Simulation summary

Al2O3 [R-3m]; DFT (r2SCAN); ρ: 3.12 g/cc; E$_{compound}$ − E$_{competing}$ phases: 278 meV atom⁻¹; cohesive energy E$_{c}$: 6.17 eV per atom; vs measured: Al2O3 (corundum, R-3c): density 3.99 g/cm³ (ruby), cohesive energy 731 kcal/mol
CuHfO$_{3}$ [P2$_{1}$, #4]; DFT (r2SCAN); ρ: 8.68 g/cc; E$_{compound}$ − E$_{competing}$ phases: 57 meV atom⁻¹; cohesive energy E$_{c}$: 6.29 eV per atom
AsF$_{8}$Sc [P4$_{2}$/m, #84]; r2SCAN+rVV10; ρ: 2.30 g/cc; E$_{compound}$ − E$_{competing}$ phases: 10 meV atom⁻¹; cohesive energy E$_{c}$: 4.49 eV per atom
CrNbP$_{3}$ [P2$_{1}$/m, #11]; r2SCAN+rVV10; ρ: 5.19 g/cc; E$_{compound}$ − E$_{competing}$ phases: 31 meV atom⁻¹; cohesive energy E$_{c}$: 4.92 eV per atom; density of states at the Fermi level: 0.21 per eV per atom
CaMn$_{3}$O$_{4}$ [Pmn2$_{1}$, #31]; DFT (r2SCAN); ρ: 4.02 g/cc; cohesive energy E$_{c}$: 5.08 eV per atom
Hf$_{2}$O$_{5}$Ti [Cmcm, #63]; r2SCAN+U; ρ: 7.33 g/cc; E$_{compound}$ − E$_{competing}$ phases: 68 meV atom⁻¹
Gd2Ni2O5 [Pnma]; r2SCAN+U; ρ: 7.45 g/cc; E$_{compound}$ − E$_{competing}$ phases: 124 meV atom⁻¹
F$_{5}$GaNi [C222$_{1}$, #20]; r2SCAN+U; ρ: 4.83 g/cc; E$_{compound}$ − E$_{competing}$ phases: 18 meV atom⁻¹
cubic cobalt diselenide [Pa$\bar{3}$, #205]; DFT (r2SCAN); ρ: 7.07 g/cc; E$_{compound}$ − E$_{competing}$ phases: 10 meV atom⁻¹; cohesive energy E$_{c}$: 3.59 eV per atom; density of states at the Fermi level: 0.26 per eV per atom; vs measured: density 7.1618 g/cm³ (300 K)
ordered Hg$_{0.4}$Cd$_{0.6}$Se [C2, #5]; r2SCAN+rVV10; ρ: 7.12 g/cc; E$_{compound}$ − E$_{competing}$ phases: 35 meV atom⁻¹; cohesive energy E$_{c}$: 2.40 eV per atom
AuHfIn [F$\bar{4}$3m, #216]; DFT (r2SCAN); ρ: 12.30 g/cc; E$_{compound}$ − E$_{competing}$ phases: -56 meV atom⁻¹; cohesive energy E$_{c}$: 4.59 eV per atom
S$_{2}$Sc [P2, #3]; r2SCAN+rVV10; ρ: 2.75 g/cc; E$_{compound}$ − E$_{competing}$ phases: 73 meV atom⁻¹; cohesive energy E$_{c}$: 5.23 eV per atom
As$_{2}$Rh$_{5}$ [P4/nmm, #129]; r2SCAN+rVV10; ρ: 10.49 g/cc; E$_{compound}$ − E$_{competing}$ phases: 44 meV atom⁻¹; cohesive energy E$_{c}$: 5.43 eV per atom; density of states at the Fermi level: 0.54 per eV per atom
AlBCoCrSe$_{6}$ [C2/m, #12]; r2SCAN+rVV10; ρ: 5.39 g/cc; E$_{compound}$ − E$_{competing}$ phases: 100 meV atom⁻¹; cohesive energy E$_{c}$: 4.02 eV per atom; density of states at the Fermi level: 0.41 per eV per atom
titanium(III) oxide [C2/m, #12]; r2SCAN+U; ρ: 4.30 g/cc; vs measured: Ti2O3 (R-3c): density 4.574 g/cm³ (X-ray)
GdLa$_{2}$O$_{4}$ [P6$_{3}$/mmc, #194]; DFT (r2SCAN); ρ: 6.66 g/cc; cohesive energy E$_{c}$: 6.79 eV per atom